First-principles data

Compound	Symmetry	System	Theory	Remark	Result
YScIrNi	F4̄3m	-	HSE06	-	mean density of states in a window of roughly ±0.2 eV centred on EF 0.428 states/eV per atom; Fermi-surface average of vF 7.361 10⁵ m/s
ordered BiSbS₁.₅Te₁.₅	-	neutral bismuth-on-tellurium antisite (Bi_{Te}) (next to 2 Bi and 1 Sb) in a sheet, 20-atom supercell, elemental reference states	HSE06	doubtful: it includes the strain energy of another functional's geometry	ΔEf 1.08 eV
ZrNbCu₂Si₄	P4mm	-	PBEsol	-	mean density of states in a window of roughly ±0.4 eV centred on EF 0.221 states/eV per atom
RhCo₂	P4/nmm	(100)-oriented surface, slab thickness = 3.9 Å	r2SCAN	doubtful: it includes the strain energy of another functional's geometry	specific surface energy 2.41 J/m^2
Zr₂AgIn	I4/mmm	substitutional magnesium on the indium site (Mg_{In}), 1 in every 8 substituted	r2SCAN	-	unit cell dimension a 4.389 Å; cell length c 8.661 Å; ⟨dNN⟩ (dopant site, 12-fold coordination) 3.083 Å; volumetric strain based on volume per atom -0.110 %
Hf₂Nb₂C₃	P1̄	neutral carbon-site vacancy (V_{C}) (next to 3 Hf and 3 Nb), 35-atom supercell, elemental reference states	PBEsol	-	ΔEf 2.61 eV
Nb11W	Immm	neutral Nb vacancy (site 4 of 5), 36-atom cell	GAM	-	mean density of states in a window of roughly ±0.4 eV centred on EF 1.302 states/eV per atom
Y₃Ir	Pnma	(100)-oriented surface, slab thickness = 3.6 Å	r2SCAN+SOC	doubtful: it includes the strain energy of another functional's geometry	specific surface energy 1.30 J/m^2
MgRh₃In₂	P3̄m1	-	PET-OMat-S (machine-learned potential)	-	mean atomic volume 16.3 Å³ per atom
ordered YAs₀.₅Sb₀.₅	P6₃/mmc	-	PET-MAD-S 1.6 (machine-learned potential)	-	K0 65 GPa
TiNbPdZn	P4mm	(110)-oriented surface, slab thickness = 7.9 Å	r2SCAN+D3(BJ)	-	specific surface energy 2.28 J/m^2
HfTiMoCo	F-43m	(110) surface, 4.4 Å film	HSE06	-	E_vac − EF 4.15 eV